First-principles data

Within r2SCAN+U, Ba7Mn8V2O10F23 in Cmmm is found to have a Ba 5d partial density of states at the Fermi level per eV per Ba atom of 0.003, a Mn 3d partial density of states at the Fermi level per eV per Mn atom of 0.22, a V 3d partial density of states at the Fermi level per eV per V atom of 0.11, an O 2p partial density of states at the Fermi level per eV per O atom of 0.097 and a F 2p partial density of states at the Fermi level per eV per F atom of 0.015. orthorhombic Ti5Ga2P2 in Cmce was studied in DFT (r2SCAN), where its Ti 3d partial density of states at the Fermi level per eV per Ti atom equals 1.21, its Ga 4s partial density of states at the Fermi level per eV per Ga atom equals 0.027, its Ga 4p partial density of states at the Fermi level per eV per Ga atom equals 0.26 and its P 3p partial density of states at the Fermi level per eV per P atom equals 0.091. Within DFT (r2SCAN), MnRhZn4 in Immm is found to have a Mn 3d partial density of states at the Fermi level per eV per Mn atom of 0.27, a Rh 4d partial density of states at the Fermi level per eV per Rh atom of 0.30 and a Zn 3d partial density of states at the Fermi level per eV per Zn atom of 0.005. tetragonal Ag15AuIn4 in P4/mmm was studied in DFT (r2SCAN), where its Ag 4d partial density of states at the Fermi level per eV per Ag atom equals 0.048, its Au 5d partial density of states at the Fermi level per eV per Au atom equals 0.070, its In 5s partial density of states at the Fermi level per eV per In atom equals 0.11 and its In 5p partial density of states at the Fermi level per eV per In atom equals 0.56. Within DFT (r2SCAN), monoclinic Pd3SnSb in Cm is found to have a Pd 4d partial density of states at the Fermi level per eV per Pd atom of 0.23, a Sn 5s partial density of states at the Fermi level per eV per Sn atom of 0.068, a Sn 5p partial density of states at the Fermi level per eV per Sn atom of 0.37, a Sb 5s partial density of states at the Fermi level per eV per Sb atom of 0.074 and a Sb 5p partial density of states at the Fermi level per eV per Sb atom of 0.45. Within DFT (r2SCAN), monoclinic Sc5Ge2 in C2/c is found to have a Sc 3d partial density of states at the Fermi level per eV per Sc atom of 0.71, a Ge 4s partial density of states at the Fermi level per eV per Ge atom of 0.005 and a Ge 4p partial density of states at the Fermi level per eV per Ge atom of 0.081. Within r2SCAN+rVV10, monoclinic CaLa2YAs4 in P2/m is found to have a Ca 3d partial density of states at the Fermi level per eV per Ca atom of 0.31, a La 5d partial density of states at the Fermi level per eV per La atom of 0.20, a La 4f partial density of states at the Fermi level per eV per La atom of 0.12, an Y 4d partial density of states at the Fermi level per eV per Y atom of 0.18, an As 4s partial density of states at the Fermi level per eV per As atom of 0.003 and an As 4p partial density of states at the Fermi level per eV per As atom of 0.90. Within DFT (r2SCAN), Ca3Zn2Ga9 in Immm is found to have a Ca 3d partial density of states at the Fermi level per eV per Ca atom of 0.33, a Zn 3d partial density of states at the Fermi level per eV per Zn atom of 0.012, a Ga 4s partial density of states at the Fermi level per eV per Ga atom of 0.071 and a Ga 4p partial density of states at the Fermi level per eV per Ga atom of 0.24.